DFT results

Q: What does r2SCAN+D3(BJ) give for C8H7SbO2 (space group P21)?
A: The cell parameter a is 4.469 Å, the lattice constant b is 7.775 Å, the cell length c is 12.18 Å, the ρ_calc is 2.016 g/cm^3, the mean nearest-neighbour (NN) spacing is 1.209 Å and the β angle of the conventional unit cell is 91.09 degrees.

Task: estimate the r2SCAN meta-GGA result for Mn2Pd4InSb (space group R-3m).
Answer: V/N 16 A^3/atom

Q: What does DFT (PBEsol) give for NdIr2Cd (space group Pmma)?
A: The formation energy per atom is -0.3 eV per atom.

Task: estimate the r2SCAN+D3(BJ) result for C8H9NOS (space group P-1) (P = 1.5 GPa) (remark: doubtful).
Answer: CBM effective mass 4.06 mₑ

Task: estimate the PET-OMat-S (machine-learned potential) result for Ni5GeSi (space group P4/mmm) (under biaxial strain of +1% in the (110) plane).
Answer: E_strained − E_unstrained 2.192 meV per atom and average in-plane stress (tensile positive) 2.950 GPa

Task: estimate the SevenNet-l3i5 (machine-learned potential) result for Au2PbSb (space group P4/mmm).
Answer: compression modulus 65 GPa

Q: What does PET-OMat-S (machine-learned potential) give for PtTiGeSi (space group P4mm)?
A: The arithmetic mean of the Voigt and Reuss shear moduli is 28.60 GPa, the VRH Young's modulus is 80.19 GPa, the elastic stiffness c11 is 134.8 GPa, the elastic stiffness c12 is 133.2 GPa, the elastic stiffness c13 is 118.8 GPa and the elastic stiffness c33 is 250.3 GPa.

Q: What does GAM give for MgPbSn2Te4 (space group Cmmm)?
A: The V/N is 35 A^3/atom.

Task: estimate the DFT (PBEsol) result for Ti3Fe4Ga (space group P4/mmm) (+4.5% biaxial strain in the (001) plane, other dimensions held).
Answer: computed bandgap energy 0.0 eV

Task: estimate the r2SCAN+D3(BJ) result for C3Cl3N3 (space group C2/c) (remark: doubtful: it includes the strain energy of another functional's geometry).
Answer: formation energy per atom -0.1 eV per atom

Q: What does SCAN give for LiScPdGe (space group P4222) (remark: doubtful: it includes the strain energy of another functional's geometry)?
A: The energy per atom referenced to the F-43m atomic arrangement is 324.3 meV per atom.

Task: estimate the DFT (PBEsol) result for AcInOTe2 (space group P4/nmm).
Answer: V/N 27 A^3/atom